When cleavage of the IrHF2–H bond in gas-phase IrH2F2 is calculated with PBE0-D3(BJ)//ωB97X-D3(BJ) (remark: not checked against measurements), the bond dissociation energy at 0 K is 2.49 eV.